Calculated properties

1. CrCsF6Mn (P312, no. 149): r2SCAN+U net spin moment 0.89 μB per atom
2. CaCs4Np3O12 (Im-3m, no. 229): r2SCAN+U net spin moment 0.00 μB per atom